Computed values

When Cu2InRh (space group P4/mmm, #123) is calculated with DFT-LDA, the average DOS within approximately ±0.4 eV of the Fermi level is 0.291 states/eV per atom.
We ran r2SCAN meta-GGA on HfNiP (space group P-6m2) and found that its average DOS within approximately ±0.4 eV of the Fermi level is 0.456 states/eV per atom.